Computed values

formula, symmetry, system, functional, remark, E_f [eV atom⁻¹]
Fe8CoNi, No. 156, -, MACE-MPA-0 (machine-learned potential), -, 0.11
Ca2FeO3Br, No. 129, "2D form, 1 monolayer", LDA, not the ground state; doubtful: it includes the strain energy of another functional's geometry, -2.47
RhZnSn, No. 216, -, r²SCAN, -, -0.33
ordered Sr0.5Ca0.5ZrN2, No. 74, -, MACE-MPA-0 (machine-learned potential), -, -1.22
Ni8CuAu, No. 12, -, LDA, doubtful: it includes the strain energy of another functional's geometry, 0.10
LaRhSiN, P4/nmm, -, GGA-PBEsol, -, -1.33
Rh2CoCu2Al5, No. 38, -, GGA-PBEsol, -, -0.63
Na2CdSiSe4, No. 121, -, r²SCAN, -, -0.93
ordered In0.5Al0.5SbAs2, No. 82, -, GGA-PBEsol, -, 0.14
Ca2Pd2Cu, Fdd2, -, GGA-PBEsol, -, -0.52
Ca4PdN2, Cmcm, -, GGA-PBEsol, -, -0.74
ScIr2Ga4, R-3m, -, HSE, doubtful: it includes the strain energy of another functional's geometry, -0.75
Ti6AuGa5, Immm, -, r²SCAN, -, -0.52
Zr3Ta2C5, No. 12, -, r2SCAN+SOC, doubtful: it includes the strain energy of another functional's geometry, -0.97
KAlS2, No. 15, -, HSE, -, -1.41
Sc4NiPt3Pd4Zn2Cd2, No. 42, -, GGA-PBEsol, -, -0.77